Calculated properties

compound  system  functional  remark  atom-projected weight of Ge at the conduction band edge EC [%]  minority-spin CBM minus majority-spin CBM [eV]
AlSb (F-43m) with Ge on 3.12% of the Al sites (5.4×10²⁰ cm⁻³)  periodic array of neutral dopants, at the undoped r2SCAN+rVV10 lattice, no spin-orbit coupling  TASK on r2SCAN geometries  not checked against measurements  4.0  0.033